compound; symmetry; theory; result; experimental value
strontium aluminum uranium sulfide (Sr₂AlUS₆); P2₁/c, monoclinic; r²SCAN; "E_hull 46 meV/atom; cohesive energy 4.89 eV per atom; theoretical density 4.53 g/cm³; heat of formation with spin-orbit effects included -1.864 eV per atom"; -
bismuth iron oxide (BiFeO₃); R-3c, rhombohedral; HSE06; magnitude of the largest Fe magnetic moment within atomic spheres 3.99 Bohr magnetons; BiFeO3 (perovskite, R3c): ordered moment = 3.7 μB (for Fe, neutron diffraction)
MnSiO3; Pbcn; r2SCAN+U; "effective hole mass parallel to b 8.9 m₀; hole effective mass along the a axis 9.9 m₀; mh* (∥ c) 17 m₀"; -
Sc6Ir5Ag; Immm; r²SCAN; "G-modulus 54.5 GPa; Young's modulus of elasticity 147 GPa; transverse contraction ratio 0.35; theoretical density 10.9 g/cm³; bulk modulus B 161 GPa; universal anisotropic index 2.0"; -
BaSrZnAl intermetallic; R3m, rhombohedral; r2SCAN+rVV10; "C11 42.6 GPa; C12 6.2 GPa; C13 7.8 GPa; C33 25.2 GPa; C44 5.7 GPa; C14 2.9 GPa"; -
vanadium beryllium hydride (VBeH); Cmcm, orthorhombic; r²SCAN; "reflectance (λ = 450 nm) 51 %; reflectance (λ = 550 nm) 54 %; reflectance (λ = 633 nm) 58 %; reflectance (λ = 650 nm) 59 %"; -
La₂PtAl₃ intermetallic; R-3m, rhombohedral; r²SCAN; "σ_abs/V for a small spherical nanoparticle in water at λ = 400–700 nm 16 μm²/μm³; σ_abs/V for a small spherical nanoparticle in water at λ = 700–1350 nm 4.1 μm²/μm³"; -
scandium sulfide (Sc₃S₂); R-3c, rhombohedral; r²SCAN; DOS at EF 0.73 per eV per atom; -
HfPdPtCu; I-4m2; r²SCAN; "ωp 4.80 eV; rms electron group velocity at EF 6.25 ×10⁵ m/s; resistivity–mean free path product (ρλ) 14.1 ×10⁻¹⁶ Ω m²; smallest intraband plasma frequency 4.18 eV; largest principal plasma frequency 5.86 eV; figure of merit ρλ along the optimal transport axis 9.28 ×10⁻¹⁶ Ω m²"; -
C₃₉H₃₁NO₄S; P1, triclinic; HSE06; "theoretical minimum direct energy gap 3.27 eV; theoretical Eg (with SOC) 3.27 eV"; -
C₁₂H₁₂N₂S₂; P2₁/c, monoclinic; r2SCAN + SOC; "SOC-induced valence-band spin splitting 0.00 meV; valence-band spin-splitting strength αv 0.00 eV Å; spin-orbit-induced spin splitting in the conduction band 0.00 meV; linear spin-splitting coefficient of the conduction band 0.00 eV Å"; -
rubidium barium plutonium oxide (Rb₄BaPu₃O₁₂); Im-3m, cubic; r²SCAN; me* 3.40 m₀; -
SrZn₄ intermetallic; I4/mmm, tetragonal; r²SCAN; "ωp 6.08 eV; rms electron group velocity at EF 7.79 ×10⁵ m/s; resistivity–mean free path product (ρλ) 11.0 ×10⁻¹⁶ Ω m²; smallest intraband plasma frequency 5.69 eV; largest principal plasma frequency 6.27 eV; figure of merit ρλ along the optimal transport axis 9.95 ×10⁻¹⁶ Ω m²"; -
Ce₇Ni₃ intermetallic; P6₃mc, hexagonal; r²SCAN; "real part ε1 of the complex permittivity for 633 nm light -6.1; imaginary part of the relative permittivity at 633 nm 22"; -
lithium uranium oxide (LiU₃O₈); Amm2, orthorhombic; r2SCAN+U; me* 17.00 m₀; -
calcium gold germanide (Ca₂Au₆Ge₃); P-62m, hexagonal; r²SCAN; N(EF) including spin-orbit coupling 0.40 per eV per atom; -